First-principles data

formula, space group, case, method, net magnetic moment μ [μB per atom]
FeCo4Al3, P4/mmm, "(110) surface plane, 4.0 Å film", PBEsol+SOC, 0.74